First-principles data

Compound & System & Method & Shortest bond from adsorbate O to surface Mo [Å] \\
\hline
atomic O adsorbed on Mo(110) precovered with 5.3 Cl per nm² & 1.12 nm² cell & rev-vdW-DF2 & 2.00 \\